DFT results

the reaction IrF3* → IrF2* + F* on Ir(111) by rev-vdW-DF2 (remark: this method missed its lab check) → activation barrier from the adsorbed reactant 0.56 eV
ZnO (#186), B4 structure, fully relaxed (pure) shear in the (11-22)[-1-123] system by r²SCAN → shear modulus (at small strain) 48 GPa
vacancy-compensated Hf-doped zinc-blende AlN (Hf on 6.25% and vacancies on 2.08% of cation sites), zero stress, one Al44Hf3N48 special quasirandom structure (SQS) by r2SCAN+rVV10 → volume per cation site 21.36 Å³
Ge(100)-(2×1) with one H on each dimer atom and adsorbed HF, associative (non-dissociative) adsorption at 0.78 nm⁻² by r2SCAN+rVV10 → shortest nonbonded distance from adsorbate H to surface H 1.81 Å, largest change in F-H bond length on adsorption 0.011 Å
pristine Ru(0001), Cl atom (bonded to Nb, and to Ru of the surface; one of 2 alike) of intact adsorbed NbCl5, 0.99 nm⁻² coverage by PBEsol ΔSCF on r2SCAN+rVV10 geometries (remark: not checked against measurements) → core-level Cl 2p3/2 binding-energy shift (relative to Cl bonded to Nb in gaseous NbCl5, 2.32 Å from its heavy neighbour, after adding the adsorbate-free surface's work function) -1.43 eV
gas-phase reaction CH3CH2CHCH2 → CH2CHCH2 + CH3 by a collision-limit estimate on r2SCAN-D4//PBE0-D3(BJ) with Lindemann falloff (remark: not checked against measurements) → log10 of an upper bound on the rate constant in s⁻¹ (300 °C, in 100 Pa of N2) -6.4
aqueous-phase HS⁻, singlet; ligand, in any protonation state: sulfide by B3LYP-D4/C-PCM with 12 explicit outer waters → mean number of hydrogen bonds donated to the outer waters 0.0, mean number of hydrogen bonds accepted from the outer waters 3.7
amorphous SiO2 with 4.1 OH per nm², reaction C2H5O* + H* → EtOH at a full inhibitor layer of ethanol (bound by EtOH + OH* → C2H5O* + H2O; 3.4 per nm²), 1.45 nm² cell by transition-state theory on ωB97M-V//r2SCAN+rVV10 (remark: r2SCAN+rVV10 missed its lab check on layers' densities and losses; a lower path may exist; one patch of a glass that a learned potential made; the products lie above the transition state; the slab has a lower form) → Arrhenius activation energy of the forward reaction (250 °C) 1.64 eV, log10 of the rate constant of the forward reaction in s⁻¹ (250 °C) -3.1
the Σ51 (117)[1-10] symmetric tilt grain boundary in CsCl-type IrAl by RPBE (remark: not checked against measurements) → grain boundary energy 1.105 J/m²
In-Ga-Zn oxide (amorphous, 1:1:2 metal atomic ratio), In atom (with a share of the trapped electrons; neighbours O at 2.11, 2.23, 2.24, 2.32 and 2.32 Å; nearest metal In at 2.86 Å; 3.62 Å from the defect) at an O vacancy holding one H (charge -1; as H on metal; the missing O was bonded to 1 In and 2 Zn; nearest metals Zn at 1.9 Å, Zn at 2.3 Å, Zn at 2.9 Å, In at 2.9 Å and Zn at 3.3 Å) by r²SCAN (remark: not checked against measurements; a learned potential made the glass; it may ionize in a larger cell; metals trap two of the electrons, and in HSE06 such forms are almost never as stable as charge +1; includes a lasting rearrangement of the glass; without the cell's charged background, about 0.2 eV higher per unit of positive charge; with the core hole its sign may differ) → initial-state In 1s binding-energy shift (relative to its element's mean in the defect-free film) 0.01 eV, initial-state In 1s binding-energy shift (relative to the same atom without the defect) 0.03 eV
third transition state in the aqueous cleavage of the Ge-O bond of GeF3-OSiH3 (a cluster model of SiGe's oxide) by water, 3 further explicit waters, in pure water, associative path; at this point: 2 H transfers by ωB97M-V/SMD//B3LYP-D4 → Ge-O Wiberg bond order (bond to the leaving group) 0.49, intrinsic atomic orbital charge on the central Ge 1.81 e, intrinsic atomic orbital charge on the leaving O -0.91 e
HCO adsorbed on Rh(111) precovered with 7.9 O per nm², 1.01 nm² cell by optB88-vdW//rev-vdW-DF2 (remark: the same calculation in rev-vdW-DF2 missed its lab check on clean surfaces; the layer rearranges into a higher form than its reference, and a lower one may exist; an adsorbed state may be short-lived; the search may have missed a lower arrangement of the layer) → change in adsorption energy from the clean surface (positive if weaker) 0.91 eV
O vacancy with 2 added H atoms near the amorphous Al2O3/amorphous InGaZnO4 interface, 5.1 angstroms inside the Al2O3 (amorphous) from interface 1 by HSE (remark: one site in one model; a nearby site is lower; a lower state of another sort isn't counted; a lower structure may be missing; the passivant doesn't stay bonded at the defect; not checked against measurements) → passivation reaction energy (negative if exothermic) exchanging atoms with H2 molecules (Fermi level at mid-gap of amorphous InGaZnO4) -2.80 eV
4H-SiC (#186), v_Si, 4H polytype, charge state -2, S = 1, at the quasi-cubic Si site, approximately Cs symmetry by HSE (remark: not fully relaxed) → net spin on all the C atoms 1.93 electrons, net spin on all the Si atoms 0.07 electrons
the third transition state in the aqueous cleavage of the Si-N bond of Si(OSi(OH)3)(OH)2-NHSiH3 (a cluster model of nitride with silica on it) by water, 3 further explicit waters, in pure water, associative path; at this point: Si-N breaks by ωB97M-V/SMD//B3LYP-D4 → Si-N Wiberg bond order (bond to the leaving group) 0.18, intrinsic atomic orbital charge on the central Si 1.91 e, intrinsic atomic orbital charge on the leaving N -0.97 e
GeAsSe (Pnna), interstitial B by r2SCAN+rVV10 with HSE06 band edges (remark: a charge may not be stable; a lower state may be missing; the guest may have taken a host atom's site) → transition level above valence band (+3/+1) 0.10 eV, transition level below conduction band (+3/+1) 2.17 eV
In-Ga-Zn oxide (amorphous, 4:2:3 metal atomic ratio), O atom (neighbours Ga at 1.82 Å (which has 3 O), Zn at 1.93 Å (4 O), Zn at 1.93 Å (4 O); 2.76 Å from the defect) at an O vacancy (charge +1; the missing O was bonded to 1 In, 1 Ga and 1 Zn; nearest metals Ga at 1.7 Å, In at 2.3 Å, Zn at 2.4 Å, In at 2.9 Å and Zn at 3.2 Å) by HSE06 on r2SCAN geometries (remark: not checked against measurements; a learned potential made the glass; it may ionize in a larger cell; this form is never the stable one in HSE06) → isotropic ¹⁷O hyperfine coupling -66.6 MHz, principal ¹⁷O hyperfine value (smallest in size) -57.1 MHz, principal ¹⁷O hyperfine value (middle in size) -57.6 MHz, principal ¹⁷O hyperfine value (largest in size) -85.2 MHz
amorphous Ta2O5 layer between (001)-oriented TiN electrodes with an additional 5.2 oxygen atoms per square nanometre, O atom (bonded to 3 Ta at 1.98 to 2.18 Å; 4.8 Å into the amorphous Ta2O5 from the electrode's outer plane) in a stack by LAK ΔSCF on r2SCAN geometries (remark: atoms' shifts narrowly missed their lab check; one small model of the interface; the shift's zero is unsure by a few tenths of an eV) → core-level O 1s binding-energy shift (relative to the mean line 3 to 5.5 Å from the metal in the amorphous Ta2O5) 0.17 eV
gas-phase reaction ZnHEt → ZnH2 + C2H4 by PBE0-D3(BJ) (remark: not checked against measurements) → reaction enthalpy at 298 K 117.3 kJ/mol, reaction entropy at 298 K and 1 bar 122 J/(mol K)
In2O3 in the amorphous phase, O atom (bonded to 4 In; 2.92 Å from the defect) at an O vacancy (charge +2; the missing O was bonded to 4 In; nearest metals In at 2.3 Å, In at 2.5 Å, In at 2.5 Å, In at 2.6 Å and In at 3.1 Å) by HSE06 on r2SCAN geometries (remark: such values missed their lab check; a learned potential made the glass) → quadrupole coupling C_Q of ¹⁷O -2.68 MHz
Mo3Al (Pm-3n), off-center N on Mo's site by LAK + defect scattering theory (remark: not checked against measurements; another form has nearly the same energy) → residual resistivity in the dilute limit 40.9 μΩ cm per at.%
In-Ga-Zn oxide (amorphous, 1:1:4 metal atomic ratio), Zn atom (bonded to 4 O; 2.47 Å from the defect) at interstitial H (charge +1; as a hydroxyl; nearest metals Zn at 2.3 Å, Zn at 2.4 Å, Zn at 2.5 Å, Zn at 2.6 Å and In at 2.7 Å) by r²SCAN (remark: such values missed their lab check; a learned potential made the glass) → quadrupole coupling C_Q of ⁶⁷Zn -17.8 MHz, field-gradient asymmetry η 0.77
the reaction SiBrCl3* → SiCl3* + Br* on Si-terminated C49-TiSi2(021) (axes a < c < b) by RPBE//rev-vdW-DF2 (remark: the saddle is mainly another motion than the bond's breaking) → energy of the transition state relative to the gas-phase reactant 1.17 eV
La-doped wurtzite Al0.83Sc0.17N with La on 4.17% of cation sites, zero stress, one Al38Sc8La2N48 special quasirandom structure (SQS) by r2SCAN+rVV10 → mean Bader charge of Al 2.49 e, mean Bader charge of La 1.78 e, mean Bader charge of Sc 1.88 e, mean Bader charge of N -2.36 e
amorphous InGaZnO4 of low density (5.53 g/cm³), O atom (bonded to 3 In and 1 Zn; 3.35 Å from the defect) at an O vacancy holding one H (charge +1; as H on metal; the missing O was bonded to 1 Ga and 2 Zn; nearest metals Ga at 1.7 Å, Zn at 2.0 Å, Ga at 3.0 Å, Zn at 3.1 Å and Ga at 3.7 Å) by r²SCAN (remark: such values missed their lab check; a learned potential made the glass) → quadrupole coupling C_Q of ¹⁷O -2.54 MHz, field-gradient asymmetry η 0.66
a-Al2O3 with 7.2 surface OH sites per nm², band of the O-H stretch of hydrogen-bonded OH bonded to three Al (one mode per cell), lateral cell size 1.1 nm² by GGA-PBEsol (remark: not checked against measurements; one small patch, and a learned potential made the glass) → infrared intensity (per cell, field normal to the surface) 2.5 km/mol
non-crystalline In-Zn oxide of metal composition In:Zn = 1:3, 81 O atoms, defect-free, melt-quenched sample 3 by r²SCAN (remark: not checked against measurements; a learned potential made the glass) → standard deviation over atoms of the initial-state O 1s shift 0.30 eV, lowest initial-state O 1s binding-energy shift (relative to their mean) -0.69 eV, highest initial-state O 1s binding-energy shift (relative to their mean) 0.59 eV
Co (#225), substrate-free layer, 0.4 nm thick, parallel to the (111) plane, 2 monolayers by RPBE on rescaled PBEsol geometries (remark: this method missed its lab check on elements' work functions) → work function 4.79 eV
NbC (Fm-3m), interstitial W by r²SCAN (remark: not checked against measurements) → solution energy (against bulk W) 10.14 eV
non-crystalline Ga-Zn oxide of metal composition Ga:Zn = 5:1, O atom (of those within 4 Å) whose 1s level changes most at an O vacancy holding one H (charge -1; with two electrons trapped on metals) by r2SCAN ΔSCF (remark: not checked against measurements; a learned potential made the glass; most sites are probably less stable than at charge +1) → scatter (1σ) of the core-level O 1s binding-energy shift (over 6 sites) 0.54 eV
gas-phase dissociative ionization e⁻ + EtNH2 → C2H5⁺ + NH2 + 2 e⁻, parent molecule: ethylamine by CCSD(T)//ωB97X-D3(BJ) → thermochemical threshold energy at 0 K 11.65 eV
zinc blende BP (#216), Ta_B, neutral charge state, spin magnetic moment 2 μ_B by PBEsol (partly with r2SCAN force constants) + T-matrix and Boltzmann transport (remark: the same calculation in r2SCAN missed its lab check; leaves out scattering by the defect's spin or reorientation; from a small supercell, whose images affect the defect strongly) → threshold defect concentration (lowering the lattice thermal conductivity at 300 K by 10%) 1.2e+18 cm⁻³, threshold defect concentration (lowering the lattice thermal conductivity at 300 K by 50%) 1.7e+19 cm⁻³